DFT results

RPBE//rev-vdW-DF2 gives PH2* → PH* + H* on η2-CuAl(001) (Al/Cu-terminated, axis convention b < c < a) (remark: not checked against measurements) a ΔEr (each adsorbed species calculated separately) of 0.00 eV.